crystal, space group, theory, volume [Å³ per atom]
tetragonal Fe₂PtRh, "P4/mmm, tetragonal", r2SCAN meta-GGA, 13.5
orthorhombic CuPt₂Zn₈, "Immm, orthorhombic", r2SCAN meta-GGA, 14.4
cubic Ba₂O₆SrU, "Fm3̄m, cubic", r2SCAN meta-GGA, 17.7
monoclinic I₆PuSn₂, "C2/m, monoclinic", r2SCAN+rVV10, 41.4